First-principles data

| Crystal | Case | Functional | Remark | Result |
|---|---|---|---|---|
| α-cristobalite SiO2(101) with 2.4 OSiMe3 and 2.4 OH per nm² | surface O atom (bonded to H and Si, and to Al of the adsorbate; 3.4 Å below the adsorbate-free surface's top heavy atom) beside intact adsorbed AlMe3, coverage 0.61 per nm² | r²SCAN ΔSCF on r²SCAN+rVV10 geometries | its lab check passed, but had no case like this; one of several forms of this termination | O 1s core-electron binding energy (CEBE) from the adsorbate-free substrate's vacuum level on a scale anchored to one measured line 538.89 eV; O 1s binding energy shift relative to the substrate peak 1.62 eV; O 1s initial-state shift vs. the substrate line 1.41 eV; final-state relaxation term in BE(O 1s) − BE(substrate O 1s) 0.21 eV |
| amorphous HfO$_2$ surface with OH at an areal density of 6.7 nm⁻² | surface O atom (bonded to H and Hf, and to C of the adsorbate; donating an H bond to O; 0.4 Å below the adsorbate-free surface's top heavy atom) beside intact adsorbed MeCHO, coverage 0.84 × 10¹⁴ cm⁻² | PBEsol ΔSCF on r²SCAN+rVV10 geometries | its lab check passed, but had no case like this; one small patch, and a learned potential made the glass; a bond of the surface opens | O 1s core-electron binding energy (CEBE) from the adsorbate-free substrate's vacuum level on a scale anchored to one measured line 537.49 eV; O 1s binding energy shift relative to the substrate peak 2.98 eV |